When EuPuF6 (R-3m) is calculated with r²SCAN+U, the interband imaginary permittivity ε″ at 3 eV is 0.02 and the interband imaginary permittivity ε″ at 5 eV is 0.22.
When ScGa2 (P6/mmm) is calculated with r²SCAN, the interband imaginary permittivity ε″ at 3 eV is 18 and the interband imaginary permittivity ε″ at 5 eV is 10.
When TiSnSe2 (P6_3/mmc) is calculated with r²SCAN, the interband imaginary permittivity ε″ at 0.5 eV is 14, the interband imaginary permittivity ε″ at 0.75 eV is 17, the interband imaginary permittivity ε″ at 1 eV is 12, the interband imaginary permittivity ε″ at 1.25 eV is 12, the interband imaginary permittivity ε″ at 1.5 eV is 14 and the interband imaginary permittivity ε″ at 2 eV is 14.
We ran r²SCAN on SrAg6P2 (P4/mmm) and found that its interband imaginary permittivity ε″ at 0.5 eV is 63, its interband imaginary permittivity ε″ at 0.75 eV is 37, its interband imaginary permittivity ε″ at 1 eV is 32, its interband imaginary permittivity ε″ at 1.25 eV is 23, its interband imaginary permittivity ε″ at 1.5 eV is 12 and its interband imaginary permittivity ε″ at 2 eV is 11.
When BaCo2B2 (I4/mmm) is calculated with r²SCAN, the interband imaginary permittivity ε″ at 3 eV is 9.5 and the interband imaginary permittivity ε″ at 5 eV is 5.2.
We ran r²SCAN+rVV10 on monoclinic tantalum trisulphide (P2_1/m) and found that its interband imaginary permittivity ε″ at 3 eV is 7.1 and its interband imaginary permittivity ε″ at 5 eV is 11.
When Ti5O (C2/c) is calculated with r²SCAN, the interband imaginary permittivity ε″ at 0.5 eV is 52, the interband imaginary permittivity ε″ at 0.75 eV is 41, the interband imaginary permittivity ε″ at 1 eV is 37, the interband imaginary permittivity ε″ at 1.25 eV is 29, the interband imaginary permittivity ε″ at 1.5 eV is 30 and the interband imaginary permittivity ε″ at 2 eV is 26.
We ran r²SCAN on Zr2TiIr3 (Immm) and found that its interband imaginary permittivity ε″ at 3 eV is 20 and its interband imaginary permittivity ε″ at 5 eV is 16.
When TaCu5Zn4 (P4/mmm) is calculated with r²SCAN, the interband imaginary permittivity ε″ at 0.5 eV is 122, the interband imaginary permittivity ε″ at 0.75 eV is 51, the interband imaginary permittivity ε″ at 1 eV is 26, the interband imaginary permittivity ε″ at 1.25 eV is 14, the interband imaginary permittivity ε″ at 1.5 eV is 7.7 and the interband imaginary permittivity ε″ at 2 eV is 5.0.
When alpha-gold monoselenide is calculated with r²SCAN+rVV10, the interband imaginary permittivity ε″ at 0.5 eV is 1.1, the interband imaginary permittivity ε″ at 0.75 eV is 0.50, the interband imaginary permittivity ε″ at 1 eV is 3.5, the interband imaginary permittivity ε″ at 1.25 eV is 12, the interband imaginary permittivity ε″ at 1.5 eV is 20 and the interband imaginary permittivity ε″ at 2 eV is 11.
When LaZn9Al2 (I4_1/amd) is calculated with r²SCAN, the interband imaginary permittivity ε″ at 3 eV is 18 and the interband imaginary permittivity ε″ at 5 eV is 4.4.
We ran r²SCAN on TiPd8Sb2 (Immm) and found that its interband imaginary permittivity ε″ at 3 eV is 15 and its interband imaginary permittivity ε″ at 5 eV is 6.5.
We ran r²SCAN on La2Pd9Ag (P4/mmm) and found that its interband imaginary permittivity ε″ at 3 eV is 15 and its interband imaginary permittivity ε″ at 5 eV is 9.7.
We ran r²SCAN on NiAuSn2 (P-3m1) and found that its interband imaginary permittivity ε″ at 3 eV is 18 and its interband imaginary permittivity ε″ at 5 eV is 5.1.
When Sc4Au3Ga (R-3m) is calculated with r²SCAN, the interband imaginary permittivity ε″ at 3 eV is 9.6 and the interband imaginary permittivity ε″ at 5 eV is 8.0.
We ran r²SCAN on Cu3Ga (P63/mmc) and found that its interband imaginary permittivity ε″ at 0.5 eV is 59, its interband imaginary permittivity ε″ at 0.75 eV is 41, its interband imaginary permittivity ε″ at 1 eV is 19, its interband imaginary permittivity ε″ at 1.25 eV is 8.2, its interband imaginary permittivity ε″ at 1.5 eV is 5.6 and its interband imaginary permittivity ε″ at 2 eV is 4.1.
We ran r²SCAN on Sr2Ir3PdGa4 (P-4m2) and found that its interband imaginary permittivity ε″ at 0.5 eV is 62, its interband imaginary permittivity ε″ at 0.75 eV is 50, its interband imaginary permittivity ε″ at 1 eV is 40, its interband imaginary permittivity ε″ at 1.25 eV is 31, its interband imaginary permittivity ε″ at 1.5 eV is 26 and its interband imaginary permittivity ε″ at 2 eV is 21.
We ran r²SCAN on TaNiPtZn (F-43m) and found that its interband imaginary permittivity ε″ at 3 eV is 16 and its interband imaginary permittivity ε″ at 5 eV is 7.7.
When La2Cu3AgAs4 (P-4m2) is calculated with r²SCAN, the interband imaginary permittivity ε″ at 3 eV is 15 and the interband imaginary permittivity ε″ at 5 eV is 7.9.
When Ni2InO4 (Fd-3m) is calculated with r²SCAN+U, the interband imaginary permittivity ε″ at 3 eV is 0.52 and the interband imaginary permittivity ε″ at 5 eV is 3.7.
When EuCd2P2 (P-3m1) is calculated with r²SCAN, the interband imaginary permittivity ε″ at 0.5 eV is 11, the interband imaginary permittivity ε″ at 0.75 eV is 7.5, the interband imaginary permittivity ε″ at 1 eV is 6.1, the interband imaginary permittivity ε″ at 1.25 eV is 3.6, the interband imaginary permittivity ε″ at 1.5 eV is 2.9 and the interband imaginary permittivity ε″ at 2 eV is 3.9.
When Y2Fe5C4 (Fmmm) is calculated with r²SCAN, the interband imaginary permittivity ε″ at 3 eV is 15 and the interband imaginary permittivity ε″ at 5 eV is 9.1.
When Mn2NiPtN (P4/mmm) is calculated with r²SCAN, the interband imaginary permittivity ε″ at 0.5 eV is 26, the interband imaginary permittivity ε″ at 0.75 eV is 26, the interband imaginary permittivity ε″ at 1 eV is 26, the interband imaginary permittivity ε″ at 1.25 eV is 31, the interband imaginary permittivity ε″ at 1.5 eV is 28 and the interband imaginary permittivity ε″ at 2 eV is 20.
When SrPd2Ag3 (P6/mmm) is calculated with r²SCAN, the interband imaginary permittivity ε″ at 3 eV is 8.6 and the interband imaginary permittivity ε″ at 5 eV is 3.2.